Calculated properties

1. LaCu2Si in R-3m: LDA electronic density of states near the Fermi level (within about 0.2 eV) 0.583 states/eV per atom, average Fermi velocity 4.684 10⁵ m/s
2. Pd3NiGeSi3 in Pm: r²SCAN electronic density of states near the Fermi level (within about 0.2 eV) 0.254 states/eV per atom
3. Sn4Ge3Si3 in R3m, shear strain of +1.8% between the [11-20] and [0001] directions: GGA-PBE electronic density of states near the Fermi level (within about 0.2 eV) 0.101 states/eV per atom, strain energy 0.784 meV per atom, shearing stress (τ) 0.501 GPa
4. Mn2Co4TlGa in R-3m: r²SCAN electronic density of states near the Fermi level (within about 0.2 eV) 0.896 states/eV per atom, near-EF spin polarization -44.51 %, largest on-site spin moment 3.247 μ_B
5. Mg3Sb2P4 in P-43m, (001) biaxial strain, ε = +2.4%: GGA-PBEsol electronic density of states near the Fermi level (within about 0.2 eV) 0.221 states/eV per atom, mean in-plane stress (negative in compression) 1.468 GPa
6. CoNiAl2 in P4/mmm: LAK electronic density of states near the Fermi level (within about 0.2 eV) 0.362 states/eV per atom, average Fermi velocity 6.314 10⁵ m/s, near-EF spin polarization 3.35 %, largest on-site spin moment 0.933 μ_B
7. Mg3ZnSe4 in Pm-3m: LDA (remark: doubtful) electronic density of states near the Fermi level (within about 0.2 eV) 0.069 states/eV per atom
8. Li4NbO4 in I4/m, under an applied pressure of 16 GPa: GGA-PBE electronic density of states near the Fermi level (within about 0.2 eV) 0.028 states/eV per atom
9. ZrVS4 in P-3m1, (0001) biaxial strain, ε = +1%: LDA (remark: doubtful) electronic density of states near the Fermi level (within about 0.2 eV) 0.360 states/eV per atom, near-EF spin polarization 70.36 %
10. PtNiSi in F-43m: GGA-PBE electronic density of states near the Fermi level (within about 0.2 eV) 0.533 states/eV per atom, average Fermi velocity 5.502 10⁵ m/s
11. MnGaAlS4, free-standing 2D crystal, +1.5% in-plane uniaxial strain perpendicular to the shortest lattice vector: GGA-PBE electronic density of states near the Fermi level (within about 0.2 eV) 0.246 states/eV per atom, near-EF spin polarization 22.54 %, largest on-site spin moment 3.892 μ_B, strain energy 0.712 meV per atom, in-plane uniaxial stress (+ tensile, − compressive) 1.141 N/m
12. PtNi3SiGe3 in Pm, (001) biaxial strain, ε = -1%: SCAN electronic density of states near the Fermi level (within about 0.2 eV) 0.300 states/eV per atom